Task: estimate the PBE+D3(BJ) result for ScSe [P-3m1, trigonal] (+1% biaxial strain parallel to (0001)).
Answer: lattice constant a 3.796 Å, lattice constant c 21.13 Å, density 4.682 g/cm³, mean distance to the nearest neighbour 2.661 Å, shortest distance from Se to its first shell of neighbours 2.595 Å and longest distance from Se to its first shell of neighbours 2.807 Å

Q: What does DFT-PBE give for TiMoN2 [P3m1, trigonal]?
A: The lattice constant a is 2.876 Å, the lattice constant c is 11.12 Å, the density is 7.167 g/cm³ and the mean distance to the nearest neighbour is 2.146 Å.

Q: What does DFT-PBE give for Ca2ZrTiO6 [I4/m, tetragonal]?
A: The lattice constant a is 5.553 Å, the lattice constant c is 8.048 Å, the density is 4.219 g/cm³ and the mean distance to the nearest neighbour is 2.078 Å.

Task: estimate the DFT-PBE result for IrAgCdSn [P21].
Answer: lattice constant a 5.218 Å, lattice constant b 5.379 Å, lattice constant c 5.542 Å, density 11.45 g/cm³, mean distance to the nearest neighbour 2.719 Å and β of the conventional cell 97.82 °

Task: estimate the DFT-PBEsol result for Pt8Bi2Te [P4/mmm, tetragonal] (at p = 3 GPa).
Answer: lattice constant a 3.953 Å, lattice constant c 12.52 Å, density 17.88 g/cm³, mean distance to the nearest neighbour 2.765 Å, shortest distance from Te to its first shell of neighbours 2.720 Å and longest distance from Te to its first shell of neighbours 2.720 Å

Task: estimate the DFT-PBE result for GaAl5As6 [Cm, monoclinic] (under uniaxial strain of +2% in the [100] direction).
Answer: lattice constant a 15.35 Å, lattice constant b 4.041 Å, lattice constant c 9.607 Å, density 3.790 g/cm³, mean distance to the nearest neighbour 2.483 Å and shortest distance from Ga to its first shell of neighbours 2.496 Å

Q: What does DFT-PBEsol give for Ti2CO [R-3m] (-2% biaxial strain in the (11-20) plane)?
A: The lattice constant a is 2.971 Å, the lattice constant c is 14.72 Å, the density is 5.393 g/cm³, the mean distance to the nearest neighbour is 2.075 Å, the shortest distance from C to its first shell of neighbours is 2.052 Å and the longest distance from C to its first shell of neighbours is 2.075 Å.

Q: What does DFT-PBEsol give for GeSi3O8 [Cmmm, orthorhombic]?
A: The lattice constant a is 5.987 Å, the lattice constant b is 6.033 Å, the lattice constant c is 5.474 Å, the density is 4.785 g/cm³, the mean distance to the nearest neighbour is 1.783 Å and the shortest distance from Ge to its first shell of neighbours is 1.860 Å.